Simulation summary

RuO2 (P42/mnm), Cl migration by the interstitial mechanism, at rest Cl takes a site of O and pushes that atom out, in the fastest direction, along [001] / r2SCAN+rVV10 + harmonic transition-state theory on rescaled r2SCAN geometries and vibrations (remark: not checked against measurements; run without spin, though r2SCAN would give the crystal moments; one saddle of the network is mostly a move of host atoms, with an assumed prefactor; an unconverged hop may be higher; most of the impurity would be trapped at vacancies, so a measured diffusivity would be lower; reaching this path from the most stable site may cost more) / log10 diffusivity (m²/s, T = 100 °C): -18.6 / log10 diffusivity (m²/s, T = 400 °C): -13.4 / log10 diffusivity (m²/s, T = 800 °C): -11.0 / diffusion Ea (local Arrhenius slope, 400 °C): 0.86 eV / log₁₀[D₀/(m² s⁻¹)] at 400 °C: -7.0
added helium atom in amorphous Ti35Al15N50, over-barrier hopping only, averaged over simulation cells / PBEsol + harmonic transition-state theory on rescaled r2SCAN geometries and vibrations (remark: not checked against measurements; the glass itself settled at a site, which makes this unsure; leaves out a cell with no converged saddle; for H in metallic glasses such barriers are mostly above the measured ones; a learned potential made the glass; may be off by several orders of magnitude) / base-10 logarithm of the diffusivity in m²/s at 25 °C: -39.9 / base-10 logarithm of the diffusivity in m²/s at 100 °C: -33.2 / base-10 logarithm of the diffusivity in m²/s at 400 °C: -21.3
hexagonal Ti2AlC (P63/mmc), diffusion of interstitial N, transport along [001], the axis of lowest mobility / r2SCAN+rVV10 + harmonic transition-state theory on rescaled r2SCAN geometries and vibrations (remark: not checked against measurements; most of the impurity would be trapped at vacancies, so a measured diffusivity would be lower; reaching this path from the most stable site may cost more) / log10 diffusivity (m²/s, T = 100 °C): -54.5 / log10 diffusivity (m²/s, T = 400 °C): -32.4 / log10 diffusivity (m²/s, T = 800 °C): -22.2 / diffusion Ea (local Arrhenius slope, 400 °C): 3.67 eV / log₁₀[D₀/(m² s⁻¹)] at 400 °C: -5.0
added hydrogen atom in amorphous Cu60Zr40, over-barrier hopping only, averaged over simulation cells / PBEsol + harmonic transition-state theory on rescaled r2SCAN geometries and vibrations (remark: the same calculation in r2SCAN missed its lab check on diffusion barriers; for H in metallic glasses such barriers are mostly above the measured ones; a learned potential made the glass; may be off by several orders of magnitude) / base-10 logarithm of the diffusivity in m²/s at 25 °C: -18.7 / base-10 logarithm of the diffusivity in m²/s at 100 °C: -16.2 / base-10 logarithm of the diffusivity in m²/s at 400 °C: -11.8
Pd2Si (P-62m), He migration by the interstitial mechanism, in the slowest direction, along [001] / r2SCAN + harmonic transition-state theory (remark: not checked against measurements) / log10 diffusivity (m²/s, T = 100 °C): -33.1 / log10 diffusivity (m²/s, T = 400 °C): -20.8 / log10 diffusivity (m²/s, T = 800 °C): -15.2 / diffusion Ea (local Arrhenius slope, 400 °C): 2.03 eV / log₁₀[D₀/(m² s⁻¹)] at 400 °C: -5.6
orthorhombic Mo2C (Pbcn), diffusion of interstitial N, stable site: N in place of C, C pushed out, slowest path, the [100] direction / r2SCAN+rVV10 + harmonic transition-state theory on rescaled r2SCAN geometries and vibrations (remark: not checked against measurements; the lowest interstitial has a host atom off its site, which may take a high barrier to reach; in the undisturbed crystal it would dissolve less, bind to vacancies more strongly and perhaps move faster; one saddle of the network is mostly a move of host atoms, with an assumed prefactor; most of the impurity would be trapped at vacancies, so a measured diffusivity would be lower; reaching this path from the most stable site may cost more) / log10 diffusivity (m²/s, T = 100 °C): -41.2 / log10 diffusivity (m²/s, T = 400 °C): -25.9 / log10 diffusivity (m²/s, T = 800 °C): -18.9 / diffusion Ea (local Arrhenius slope, 400 °C): 2.53 eV / log₁₀[D₀/(m² s⁻¹)] at 400 °C: -7.0
tetragonal Ti2N (P42/mnm), diffusion of interstitial S, kick-out configuration with S in place of N at the energy minimum, transport along the fastest axis [001] / r2SCAN+rVV10 + harmonic transition-state theory on rescaled r2SCAN geometries and vibrations (remark: not checked against measurements; the lowest interstitial has a host atom off its site, which may take a high barrier to reach; in the undisturbed crystal it would dissolve less, bind to vacancies more strongly and perhaps move faster; one saddle of the network is mostly a move of host atoms, with an assumed prefactor; reaching this path from the most stable site may cost more) / log10 diffusivity (m²/s, T = 100 °C): -15.7 / log10 diffusivity (m²/s, T = 400 °C): -11.9 / log10 diffusivity (m²/s, T = 800 °C): -10.1 / diffusion Ea (local Arrhenius slope, 400 °C): 0.63 eV / log₁₀[D₀/(m² s⁻¹)] at 400 °C: -7.2
TiAlN2 (I41/amd), S migration by the interstitial mechanism, at rest S takes a site of N and pushes that atom out, in the slowest direction, along [001] / r2SCAN+rVV10 + harmonic transition-state theory on rescaled r2SCAN geometries and vibrations (remark: not checked against measurements; the small cell strains the interstitial, raising its energy; the small cell strains the saddle, raising its energy; one saddle of the network is mostly a move of host atoms, with an assumed prefactor; a lower path may have been missed; most of the impurity would be trapped at vacancies, so a measured diffusivity would be lower) / log10 diffusivity (m²/s, T = 100 °C): -57.9 / log10 diffusivity (m²/s, T = 400 °C): -34.9 / log10 diffusivity (m²/s, T = 800 °C): -24.3 / diffusion Ea (local Arrhenius slope, 400 °C): 3.80 eV / log₁₀[D₀/(m² s⁻¹)] at 400 °C: -6.4